Simulation summary

CuBiS (Pnma, orthorhombic) by r²SCAN -> volume-normalised absorption cross-section of a small spherical particle in water over 400–700 nm 12 μm²/μm³, volume-normalised absorption cross-section of a small spherical particle in water over 700–1350 nm 3.1 μm²/μm³
Sc₅Te₄ (I4/m, tetragonal) by r2SCAN+rVV10 -> mean atoms-in-molecules (AIM) basin volume for Sc 14.5 Å³, mean atoms-in-molecules (AIM) basin volume for Te 42.0 Å³
CaRh6Ge3Si (P-6m2) by r²SCAN -> abs(C_Q) for Ge 39.3 MHz, frequency of the uppermost Ge NQR line 6.46 MHz, principal EFG component V_zz at the Si site 0.73 ×10²¹ V/m², asymmetry parameter η of the Si EFG tensor 0.00
CaCr(CO3)2 (P-1) by r2SCAN+U -> Néel temperature 2.4 K, T_ord (mean field) 5.6 K, θ_CW -1.4 K, magnon energy bandwidth 0.98 meV, spin-wave velocity along the fastest direction 0.41 km/s, spin-wave velocity along the slowest direction 0.07 km/s